Calculated properties

AgAlSnSe4 [Imma] / HSE06 / optical transition energy (median): 5.021 eV
Co3FeYB [P6/mmm], Al-on-B substitution, substitution level 1/6 / GGA-PBEsol / substitutional energy: 1.77 eV
TiZr2HfSe8 [P3m1], Sc-on-Zr substitution (site 1 of 2), substitution level 1/8 / r²SCAN+D3(BJ) / length of lattice vector a: 3.723 Å / unit-cell edge length c: 24.28 Å / ⟨dNN⟩ (dopant site, 6-fold coordination): 2.673 Å / relative variation of the volume per atom: -1.095 %
FePt5 [P-62m], Mn substituting for Fe, 1 in 6 / GGA-PBEsol / DOS near EF (about ±0.4 eV): 1.128 states/eV per atom / spin polarization near the Fermi level: 0.17 % / total spin magnetic moment of the cell: 28.61 μ_B / max. atomic spin moment ms: 3.684 μ_B
CdI2 [P-3m1], 2D form, 3-layer slab / mBEEF / orientationally averaged effective hole mass (harmonic average): 0.912 m₀
WZ GaAs, Bi-on-Ga substitution, substitution level 1/18 / r²SCAN / substitutional energy: 2.40 eV
Cs2GeAs2 [Ibam], Se-on-As substitution, substitution level 1/12 / HSE06 / length of lattice vector a: 7.713 Å / unit cell dimension b: 14.68 Å / unit-cell edge length c: 6.711 Å / ⟨dNN⟩ (dopant site, 2-fold coordination): 2.836 Å / relative variation of the volume per atom: 0.745 %
Al2GaAs2Sb [Imm2], (010) surface, film 18.5 angstroms in thickness / GGA-PBEsol / VBM depth below vacuum: 4.75 eV
Sc4Y4As4Bi3Sb [R3m] / PET-OMat-S (machine-learned potential) / Debye temperature from elastic wave velocities: 262.1 K
ZrTe5 [Cmcm], Pd substituting for Zr, 1 in 6 / optB88-vdW (remark: doubtful: it includes the strain energy of another functional's geometry) / substitutional energy: 3.75 eV
NiCaN [P42/mmc], P-on-N substitution, substitution level 1/8 / mBEEF / DOS near EF (about ±0.4 eV): 0.487 states/eV per atom
Ni3Rh [Pm-3m], (111) surface, film 8.2 angstroms in thickness / GGA-PBEsol / average nearest-neighbor distance: 2.486 Å / film thickness (nucleus to nucleus): 6.177 Å / shortest interatomic distance: 2.478 Å
CrKSeTe [R3m] / LDA / max. atomic spin moment ms: 3.502 μ_B
Sn2Pt5 [P4/mmm], Bi-on-Sn substitution (12-fold site), with 12.5% bismuth / r²SCAN+D3(BJ)-ATM+SOC / DOS near EF (about ±0.4 eV): 0.297 states/eV per atom
rutile IrO2 / r²SCAN+SOC / DOS near EF (about ±0.4 eV): 0.440 states/eV per atom
Hg4SSe2Te [P1], neutral vacant Hg site (next to 1 S, 1 Se and 2 Te), 32-site supercell, all Δμ = 0 relative to the elemental phases / LDA (remark: doubtful: it includes the strain energy of another functional's geometry) / E_f: 2.08 eV